First-principles data

According to RPBE, a Ti7WN8(1 0 0) slab in Fm-3m has an adsorption energy of atomic hydrogen at the GGA-RPBE level of -0.58 eV, an E_ads of OH (RPBE) of -0.90 eV and a H adsorption energy minus OH adsorption energy (RPBE) of 0.32 eV.
According to RPBE, a RhZnSb(1 1 1) slab in Fm-3m has an adsorption energy of atomic hydrogen at the GGA-RPBE level of -0.25 eV.
At the RPBE level, a NiCu2Sn3(0 2 1) slab in Cmmm shows an adsorption energy of atomic hydrogen at the GGA-RPBE level of 0.35 eV, an adsorption energy of atomic sulfur at the GGA-RPBE level of -0.46 eV and a RPBE adsorption energy difference E_ads(H) − E_ads(S) of 0.81 eV.
According to RPBE, a Ti4W8Au3(0 0 1) slab in I4/mmm (slab: large) has an adsorption energy of atomic hydrogen at the GGA-RPBE level of 0.19 eV.
At the RPBE level, a Zr9C4O2(10-14) slab in P-3c1 shows an adsorption energy of atomic hydrogen at the GGA-RPBE level of -1.11 eV.
According to RPBE, a LiRuZnSb(1 1 0) slab in F-43m has an adsorption energy of atomic hydrogen at the GGA-RPBE level of -0.31 eV.
At the RPBE level, the (110) surface of Co2FeSi in Fm-3m shows an adsorption energy of atomic hydrogen at the GGA-RPBE level of -0.57 eV, an E_ads of OH (RPBE) of -0.09 eV and a H adsorption energy minus OH adsorption energy (RPBE) of -0.48 eV.
At the RPBE level, a FePd13(1 1 0) slab in C2/m shows an adsorption energy of atomic hydrogen at the GGA-RPBE level of -0.44 eV, an E_ads of CO (RPBE) of -1.60 eV and a H adsorption energy minus CO adsorption energy (RPBE) of 1.16 eV.
According to RPBE, a La6GeTe7(1 0 2) slab in P2_1 has an adsorption energy of atomic hydrogen at the GGA-RPBE level of -0.18 eV.
At the RPBE level, a ScNiGe3(1 3 1) slab in Cmmm shows an adsorption energy of atomic hydrogen at the GGA-RPBE level of -0.09 eV.
At the RPBE level, a Zn2Hf5N4(0001) slab in P6_3/mmc (slab: large) shows an adsorption energy of atomic hydrogen at the GGA-RPBE level of -0.28 eV.
At the RPBE level, the (10-10) surface of IrSb in P63/mmc (slab: large) shows an adsorption energy of atomic hydrogen at the GGA-RPBE level of -0.39 eV, an adsorption energy of atomic sulfur at the GGA-RPBE level of -0.21 eV and a RPBE adsorption energy difference E_ads(H) − E_ads(S) of -0.18 eV.
At the RPBE level, the (021) surface of ZrSnGe in Cmcm shows an adsorption energy of atomic hydrogen at the GGA-RPBE level of 0.22 eV.
At the RPBE level, the (0001) surface of In2Zr6C3S6 in R-3 (slab: large) shows an adsorption energy of atomic hydrogen at the GGA-RPBE level of 0.91 eV.
At the RPBE level, a Ni3CuZn4(0 0 1) slab in Pmm2 (remark: relaxed again to a volume 8% larger than its try's) shows an adsorption energy of atomic hydrogen at the GGA-RPBE level of -0.32 eV, an E_ads of CH3 (RPBE) of 1.22 eV and a H adsorption energy minus CH3 adsorption energy (RPBE) of -1.53 eV.
According to RPBE, a Fe3Zn(1 1 0) slab in Fm-3m (slab: large) has an adsorption energy of atomic hydrogen at the GGA-RPBE level of -0.64 eV, an adsorption energy of atomic nitrogen at the GGA-RPBE level of -0.96 eV and a RPBE adsorption energy difference E_ads(H) − E_ads(N) of 0.33 eV.
At the RPBE level, a Cu4Pt5IrTe11I4(0 0 1) slab in C2/m (slab: large) shows an adsorption energy of atomic hydrogen at the GGA-RPBE level of -0.02 eV, an adsorption energy of atomic sulfur at the GGA-RPBE level of -0.58 eV and a RPBE adsorption energy difference E_ads(H) − E_ads(S) of 0.55 eV.
At the RPBE level, a Dy2Mg2NiCuBi4(0 0 1) slab in Pmm2 (remark: relaxed again to a volume 13% larger than its try's) shows an adsorption energy of atomic hydrogen at the GGA-RPBE level of 0.59 eV.
At the RPBE level, a Sc3Mn18Sn19(0 0 1) slab in C2/m (slab: large) shows an adsorption energy of atomic hydrogen at the GGA-RPBE level of -0.34 eV, an adsorption energy of atomic chlorine at the GGA-RPBE level of -0.56 eV and a RPBE adsorption energy difference E_ads(H) − E_ads(Cl) of 0.22 eV.
According to RPBE, a LaYPb6(1 1 1) slab in Fm-3m (slab: large) has an adsorption energy of atomic hydrogen at the GGA-RPBE level of 0.29 eV, an E_ads of CO (RPBE) of -0.75 eV and a H adsorption energy minus CO adsorption energy (RPBE) of 1.04 eV.
At the RPBE level, the (11-20) surface of Ni3GaSb in P-6m2 shows an adsorption energy of atomic hydrogen at the GGA-RPBE level of -0.44 eV, an E_ads of CH3 (RPBE) of 0.92 eV and a H adsorption energy minus CH3 adsorption energy (RPBE) of -1.35 eV.
According to RPBE, the (110) surface of Ta2VO6 in P42/mnm has an adsorption energy of atomic hydrogen at the GGA-RPBE level of 0.24 eV.
At the RPBE level, a LiNiSn(11-20) slab in P6_3/mmc shows an adsorption energy of atomic hydrogen at the GGA-RPBE level of -0.34 eV.
According to RPBE, a Pd2PtSi(0 1 0) slab in Pnma (slab: large) has an adsorption energy of atomic hydrogen at the GGA-RPBE level of -0.29 eV, an adsorption energy of atomic sulfur at the GGA-RPBE level of -0.60 eV and a RPBE adsorption energy difference E_ads(H) − E_ads(S) of 0.30 eV.